DFT results

Crystal	Space group	Case	measured	Functional	Remark	Surface energy [J/m2]
CSb31Si16Zn16(40-1) slab	C2	-	-	DFT (r2SCAN)	-	0.7
TiMnPt2	P4/mmm	(100) surface	-	DFT (r2SCAN)	-	2.1
L21 AuCuZn2(331) slab	-	-	-	DFT (PBEsol)	-	1.2
PtCd2In	P63/mmc	(10-10) surface	-	RPBE	-	0.6
NbVCo	Amm2	(101) surface	-	DFT (r2SCAN)	-	2.9
Nb2Co3Ge	P63/mmc	(20-21) surface, no spin	-	DFT (PBEsol)	-	2.7
Hf3OsCu2	P-3m1	(10-10) surface	-	DFT (r2SCAN)	-	2.0
Ga2Sc5Tl(112) slab	I4/mcm	-	-	DFT (r2SCAN)	-	1.3
MgZnTi2O6	R3	(01-15) surface	-	DFT (r2SCAN)	-	1.2
Ca3MoO6(21-34) slab	R-3	-	-	r²SCAN+rVV10	-	1.1
CdMg2S4Zn(010) slab	Pmn21	-	-	DFT (r2SCAN)	-	0.5
Cu3La4Pd(102) slab	Pm	-	-	DFT (r2SCAN)	-	0.9
CaTi2SnO6	Pmc21	(011) surface	-	DFT (r2SCAN)	-	0.8
La5Pt4(201) slab	C2/m	-	-	DFT (r2SCAN)	-	0.8
PdAg6	R-3m	(10-11) surface	-	DFT (r2SCAN)	-	1.1
B6Co20Ti3(111) slab	Fm-3m	-	-	DFT (r2SCAN)	-	2.6
Co2FeMn(331) slab	Fm-3m	-	-	DFT (r2SCAN)	-	2.8
bcc Ta(110) slab	-	-	Ta (bcc, Im-3m): mean surface energy = 2.8 J/m²	DFT (r2SCAN)	-	2.6
Al5LaNi2(100) slab	Immm	NSP calculation	-	DFT (r2SCAN)	-	1.6
Ag5In7Tl(010) slab	Imm2	-	-	DFT (r2SCAN)	-	0.5
MoCr7	R-3m	(01-12) surface, no spin	-	DFT (r2SCAN)	-	3.4
c-Zr3N4	I-43d	(211) surface	-	DFT (r2SCAN)	may be polar	2.1
Bi5KNb4O18(11-1) slab	Cm	-	-	DFT (r2SCAN)	-	0.8
Ag8Ga7S8SbSe8(1-21) slab	P1	-	-	DFT (r2SCAN)	-	0.3
CaZn(150) slab	Cmcm	-	-	DFT (r2SCAN)	-	0.7
AsInTe3(001) slab	Cm	-	-	DFT (r2SCAN)	-	0.1
Sr17Cu18HgP18	P-3m1	(20-21) surface	-	DFT (r2SCAN)	-	1.0
CoFe3(210) slab	P4/mmm	-	-	DFT (r2SCAN)	-	2.8
C2InLiN4(021) slab	Pbcn	-	-	DFT (r2SCAN)	-	0.5
AgGaMgSe3(101) slab	P21	-	-	DFT (r2SCAN)	-	0.3
SeSn3(121) slab	Pmm2	-	-	RPBE	-	0.2
S2SbY4(023) slab	Cmcm	-	-	r²SCAN+rVV10	-	1.1